Computed values

Formula & Symmetry & Case & Functional & Remark & ΔH_f [eV/atom] \\
\hline
ordered Hg0.6Zn0.4Te & Cm & - & PET-OMat-S (machine-learned potential) & - & -0.28 \\
Co4Ag3Al & Cm & - & DFT-LDA & doubtful: it includes the strain energy of another functional's geometry & 0.11 \\
YAu5Al2 & I4/mmm & - & DFT-LDA & doubtful: it includes the strain energy of another functional's geometry & -0.54 \\
TiPt5P & P4/mmm & - & HSE06 hybrid DFT & doubtful: it includes the strain energy of another functional's geometry & -0.83 \\
MoGa & I41/amd & - & rSCAN & doubtful: it includes the strain energy of another functional's geometry & 0.11 \\
CsTlHg2Sb2 & P-3m1 & - & vdW-DF2 & - & -0.13 \\
BiNi2GaO6 & R3 & - & SCAN+rVV10 & doubtful & -1.38 \\
VGa2 & P6222 & - & rMS-RPBEl & doubtful: it includes the strain energy of another functional's geometry & -0.08 \\
AcLaTl2Te3Se & Cm & ordered, space group Cm, 50% unlike pairs & PET-OMat-S (machine-learned potential) & - & -1.23 \\
TbPtSb & F-43m & - & DFT (PBEsol) & - & -1.17 \\
VSn4S6Se4 & P3m1 & - & r2SCAN+rVV10 & doubtful: it includes the strain energy of another functional's geometry & -0.56 \\
Ti4PbSiC2 & P-6m2 & - & DFT-LDA & - & -0.78 \\
FePt4PdAs & P4/mmm & - & N12 & doubtful: it includes the strain energy of another functional's geometry & -0.21 \\
ordered SnS1.5Se0.5 & P-1 & - & DFT-LDA & doubtful: it includes the strain energy of another functional's geometry & -0.47 \\
YN2 & Fm-3m & - & PET-OMat-S (machine-learned potential) & - & 0.19 \\
AlScGe2O7 & C2 & - & r2SCAN meta-GGA & - & -2.63 \\
BeHgPbSe4 & I-4 & - & r2SCAN meta-GGA & - & -0.39 \\
RuNi6Cu5 & Immm & - & TM & doubtful: it includes the strain energy of another functional's geometry & 0.08 \\
Hf6PtSn & P-3 & - & PET-MAD-S 1.6 (machine-learned potential) & - & -0.38 \\
Li2CaGeSe4 & I-42m & - & PET-OMat-S (machine-learned potential) & - & -1.08 \\
YRu2BP & Cmcm & - & DFT-LDA & - & -0.74 \\
barium bismuthate (BaBiO3) & Fm-3m & - & rSCAN & doubtful: it includes the strain energy of another functional's geometry & -2.01 \\
HfVCr2N2 & Amm2 & - & DFT-LDA & doubtful: it includes the strain energy of another functional's geometry & -1.11 \\
Sc2CdGa2 & P4/mbm & - & BEEF-vdW & doubtful: it relaxed to a cell whose proportions differ from the given one's by over 8% & -0.48 \\